Computed values

* Fm-3m Al(110) on P-3m1 ZrTe2(0001): r²SCAN+rVV10 separation work 0.574 J/m2, shortest interfacial contact distance 2.77 Å, contact potential difference (CPD) -0.909 eV
* Ba2PdF6(100)/MgSe(100) stack: r²SCAN+rVV10 with HSE06 band edges VBM of Ba2PdF6 relative to MgSe -2.74 eV, CBM of Ba2PdF6 relative to MgSe -1.26 eV
* interface of MgS with Zn0.625Cd0.375Se, coherently strained to (110)-oriented Zn0.875Mg0.125Se: HSE06 + spin-orbit coupling CBM of Zn0.625Cd0.375Se relative to MgS -0.969 eV, VBM of MgS relative to Zn0.625Cd0.375Se -1.67 eV, computed band gap E_g of MgS 4.47 eV, computed band gap E_g of Zn0.625Cd0.375Se 1.83 eV
* As2Se3(010)/BaHfN2(001): r²SCAN+rVV10 separation work 0.624 J/m2, shortest interfacial contact distance 3.14 Å, interfacial dipole shift 2.08 eV
* TaO2(100)/AgScSe2(10-10): r²SCAN+rVV10 (remark: this method failed a lab check: work of separation) separation work 0.906 J/m2
* Pd(111)/SnWO4(010): r²SCAN+rVV10 shortest interfacial contact distance 2.60 Å, interfacial dipole shift 0.847 eV
* Pnma NiSi(011) on Cmcm Pd3Te2(110): r²SCAN+rVV10 separation work 2.33 J/m2, shortest interfacial contact distance 2.31 Å, contact potential difference (CPD) -0.118 eV
* P42/mnm ZnF2(110) on F-43m InSb(110): r²SCAN+rVV10 separation work 0.734 J/m2, shortest interfacial contact distance 2.27 Å, interfacial dipole shift 1.14 eV